compound & symmetry & case & functional & result \\
\hline
Sc₆GaSi₂ & #189 & - & r2SCAN & formation energy -0.6 eV atom⁻¹ \\
NaMn7O12 & Im-3 & (110) surface & r2SCAN & O adsorption energy (r2SCAN) 2.371 eV; ΔE_OOH* (r2SCAN) 3.11 eV; r2SCAN adsorption energy of O relative to that of OOH -0.74 eV \\
Gd₃Cu₃Sb₄ & #220 & - & r2SCAN & shear modulus of elasticity 54 GPa; modulus of elasticity in tension 132 GPa \\
Ca₂NiWO₆(101̄) surface & #14 & - & r²SCAN+U & surface energy σ 1.2 J/m2 \\
Zr₅SiSb₃(0001) surface & #193 & - & r2SCAN & surface energy σ 1.4 J/m2 \\
MgSiTeO6 & P-31c & - & derived from HSE06, and from the study of self-trapping (r²SCAN, with the carrier's self-interaction removed), with any spin-orbit correction & calculated band gap (including any spin-orbit correction) minus the self-trapped electron level depth 3.17 eV \\
B2 ScMg & #221 & - & r2SCAN & ΔE for the lowest-energy site swap of two unlike atoms 0.56 eV \\
Y₈Sc₇SbO₂₄ & #2 & - & r²SCAN0 & formation energy -3.7 eV atom⁻¹ \\